zinc blende GaAs (space group F-43m), vacancy–silicon defect pair (V_Ga–Si_Ga), charge -1, spin 1/2, about C1 symmetry, nucleus: As with 4 Ga at 2.46 to 2.50 Å, 4.08 Å from the atom with the most spin by r2SCAN on HSE06 geometries → eQV_zz/h at the ⁷⁵As nucleus 16.8 MHz, spin density integrated over the atom's Voronoi cell 0.045 electrons